ordered Cd0.8Zn0.2Te (space group R3m), neutral zinc monovacancy (V_Zn) by r2SCAN+rVV10 => change of the net moment by a vacancy 0.00 μB
CoMnO3 (space group R-3), neutral oxygen monovacancy (V_O) by DFT-r2SCAN => change of the net moment by a vacancy 2 μB